scandium titanium silicide (Sc2Ti3Si4) (No. 62) was studied in r2SCAN meta-GGA, where its bulk elastic modulus equals 124 GPa.

Within a search for surface states (r2SCAN+rVV10), tetragonal TmAgTe2 (remark: 4f levels left out) is found to have a calculated extension of empty surface states into the gap from the conduction band edge of 0.02 eV, a calculated extent of occupied surface states into the band gap of 0.00 eV and a calculated total extent of surface states into the band gap of 0.02 eV.

Within a fit to the RPA's screening (on r2SCAN's bands), Ag2HgGeTeSe3 (No. 1) is found to have a range-separation parameter μ of 1.20 Å⁻¹.

Within r2SCAN meta-GGA, the (201) surface of YCoSn (Pnma) is found to have an E_vac − E_F of 3.83 eV.

Ga3Mo(NO2)4(NO3)16 (No. 1) was studied in r2SCAN+rVV10, where its volume per atom equals 12.3 Å³/atom.

Within r2SCAN meta-GGA, beta-Ge3N4 (No. 176) is found to have an enthalpy of formation of -0.14 eV/atom. When Ge3N4 (phase not stated) is measured, the formation enthalpy is -15.1 kcal/mol, or -0.0935 eV/atom (298 K).

Lu16MgO24 (R3) (no spin) was studied in r2SCAN meta-GGA, where its enthalpy of formation equals -3.67 eV/atom.

Within r2SCAN meta-GGA, indium gallium nitride (InGa5N6) (No. 156) is found to have a ρ of 6.30 g cm⁻³, an E_hull (compound itself excluded from the hull) of 34 meV per atom and an E_coh per atom of 4.30 eV/atom.

gamma-LiFeO2 (I41/amd) was studied in r2SCAN+U, where its volume per atom equals 8.9 Å³/atom.

Within r2SCAN meta-GGA, a (3-2-12)-oriented surface of zirconium aluminum oxide (Zr6AlO) (No. 148) (remark: on (3−2−12), with the saddle 0.36 eV below the gas) is found to have a r²SCAN barrier height E_b for dissociative chemisorption of gaseous H2 of 0 eV.

gadolinium iron silicide (GdFeSi) (No. 129) was studied in r2SCAN meta-GGA, where its net spin moment equals 1.80 μB/atom. As measured, it has a saturation moment per atom of 2.37 μB (PbFCl type).

A (221)-oriented surface of Fe5Ga3 intermetallic (No. 65) was studied in r2SCAN meta-GGA, where its O adsorption energy (r2SCAN) equals -0.659 eV.

the (20-23) hcp Hf surface was studied in r2SCAN meta-GGA, where its E_surf equals 2.09 J m⁻².

A (103)-oriented surface of La4Mg intermetallic (No. 139) was studied in r2SCAN meta-GGA, where its E_surf equals 0.79 J m⁻².

iron aluminum boride (FeAlB) (No. 51) was studied in r2SCAN meta-GGA, where its enthalpy of formation equals -0.14 eV/atom.

zinc tin fluoride (ZnSnF6) (No. 148) was studied in r2SCAN meta-GGA, where its enthalpy of formation equals -2.69 eV/atom.